Crystal & Space group & Method & Frequency of the lowest Γ-point optical mode (negative values denote imaginary frequencies) [cm⁻¹] \\
\hline
cubic FeMg₄Ni₄Ru₃Ta₄ & P4̄3m, #215 & PET-OMat-S (machine-learned potential) & 97.48 \\
orthorhombic La₃S₇Ta & Cmcm, #63 & SevenNet-l3i5 (machine-learned potential) & -40.42 \\